Q: What does r2SCAN give for tetragonal CoInPdSc in P4/nmm?
A: The enthalpy of formation is -0.58 eV/atom.

Q: What does r2SCAN give for triclinic AlB₃Ga₂ in P-1?
A: The enthalpy of formation is 0.05 eV/atom.

Task: estimate the r2SCAN+U+rVV10 result for triclinic AsCoCuO₅ in P-1.
Answer: enthalpy of formation -1.18 eV/atom

Q: What does r2SCAN give for orthorhombic CCoMg in Cmmm?
A: The enthalpy of formation is 0.32 eV/atom.

Q: What does r2SCAN give for Si3B4 in C2/m?
A: The enthalpy of formation is 0.02 eV/atom.

Task: estimate the r2SCAN result for hexagonal Al₃CuNb₂ in P6₃/mmc.
Answer: enthalpy of formation -0.48 eV/atom

Task: estimate the r2SCAN+U result for monoclinic CdCuO₂ in P2₁/c.
Answer: enthalpy of formation -1.02 eV/atom

Q: What does r2SCAN give for tetragonal Al₂Si₂Zn in P4₂/nmc?
A: The enthalpy of formation is 0.14 eV/atom.

Q: What does r2SCAN+U give for monoclinic Ni₂O₅W in Cc?
A: The enthalpy of formation is -1.67 eV/atom.

Task: estimate the r2SCAN result for cubic LiN₄PZn₃ in P-43m.
Answer: enthalpy of formation -0.27 eV/atom

Task: estimate the r2SCAN result for Ca2FeCu2ZnAs4 in P3m1.
Answer: enthalpy of formation -0.61 eV/atom

Q: What does r2SCAN give for triclinic Cu₂O₆RuW in P-1?
A: The enthalpy of formation is -1.38 eV/atom.